TiN electrode on a HfO₂/SiO₂ gate dielectric (1.9 nm/0.7 nm) with oxygen, contact and second planes containing respectively 3 nitrogen, 4 gallium and 1 oxygen was studied in our DFT code (LDA), where its threshold voltage equals -0.751 V, its log10 of the gate leakage equals 0.357 A/cm², its effective work function equals 3.45 eV and its work of separation equals 5.44 J/m².
Within VASP (PBE), MoC on the HfO₂/SiO₂ bilayer dielectric (2.2 nm/1 nm) with 4 tantalum atom(s) at the contact plane and 2 yttrium atom(s) at the cap plane is found to have a threshold voltage of 0.258 V, a log10 of the gate leakage of -7.31 A/cm² and an effective work function of 4.49 eV.
Within our DFT code (LDA), the 1.8 nm HfO₂ film on 0.74 nm SiO₂ with a top electrode of TiC, 1 N in the oxygen atomic layer and 4 Pt in the contact layer is found to have a threshold voltage of 0.161 V, a channel charge of 8.05 10¹²/cm², an effective work function of 4.37 eV and a work of separation of 2.85 J/m².
Within our DFT code (LDA), HfN/2.3 nm HfO₂/0.7 nm SiO₂ (cap plane: 2 Al, O-plane vacancies: 3, contact-plane vacancies: 4, 2nd plane: 2 O) is found to have a threshold voltage of 0.0207 V, a log10 of the gate leakage of -4.81 A/cm², an effective work function of 4.23 eV and a work of separation of 6.26 J/m².
Within drift-diffusion with the PBEsol/HSE06 barrier, a gate stack of WC, 2.4 nm of HfO₂ and 0.7 nm of interfacial SiO₂ with 1 scandium atom(s) incorporated in the cap plane and 3 nitrogen atom(s) in the oxygen plane is found to have a threshold voltage of 0.349 V.
Within our DFT code (LDA), VN on 1.8 nm HfO2 and 0.7 nm SiO2, cap plane with 1 Al and 1 Sc, oxygen plane with 3 vacant, contact plane with 4 vacant is found to have a threshold voltage of 0.852 V, a log10 of the gate leakage of -8.83 A/cm², an effective work function of 5.06 eV and a work of separation of 7.82 J/m².
the NbN/HfO₂/SiO₂ structure (t_HfO₂ = 1.8 nm, t_SiO₂ = 1 nm) whose cap, oxygen and second planes respectively contain 1 Sr, 3 N and 2 vacancies was studied in our DFT code (r2SCAN), where its threshold voltage equals 0.383 V, its log10 of the gate leakage equals -6.13 A/cm² and its effective work function equals 4.60 eV.
Within drift-diffusion with the PBEsol barrier (HSE06 oxide band edges), the SiO₂(0.7 nm)/HfO₂(2.3 nm)/ZrN heterostructure having 2 Al and 1 Zr in its capping plane, 3 atom(s) missing from its oxygen plane, 4 missing from its contact plane and 2 O incorporated in its second plane is found to have a threshold voltage of 0.496 V and a channel charge of 2.62 10¹²/cm².
Within drift-diffusion with the PBEsol/HSE06 barrier, the 2.5 nm HfO₂ film on 0.5 nm SiO₂ with a top electrode of TaC, 3 N in the oxygen atomic layer and 1 Mo in the contact layer is found to have a threshold voltage of 0.0393 V.
the SiO₂(0.4 nm)/HfO₂(2.15 nm)/NbC heterostructure having 1 Al and 2 Zr in its capping plane, 3 atom(s) missing from its oxygen plane, 4 missing from its contact plane and 2 N incorporated in its second plane was studied in drift-diffusion with the PBEsol/HSE06 barrier, where its threshold voltage equals 0.629 V and its channel charge equals 1.38 10¹²/cm².
TaN on 1.8 nm HfO2 and 0.7 nm SiO2, oxygen plane with 3 N was studied in VASP (PBE), where its threshold voltage equals 0.116 V, its log10 of the gate leakage equals -3.09 A/cm² and its effective work function equals 4.32 eV.